Simulation summary

DD-PBE0 on HSE06 geometries gives the Mg_Si–Al_Si pair in 4H-SiC (4H, charge state 0, S = 3/2, hexagonal and quasi-cubic Si sites, approximately Cs symmetry) (remark: such values missed their lab check; not corrected for spin contamination; values under 150 MHz may be the supercell's) a zero-field splitting D (spin-spin part only) of 149 MHz and a size of the zero-field splitting E (spin-spin part only) of 5 MHz. HSE06 predicts that Al on C's site next to Mg on C's site in C (Fd-3m) (charge +1, spin 1, about C3v symmetry) (remark: such values missed their lab check; not corrected for spin contamination) has a zero-field splitting D (spin-spin part only) of 2424 MHz and a size of the zero-field splitting E (spin-spin part only) of 0.00 MHz.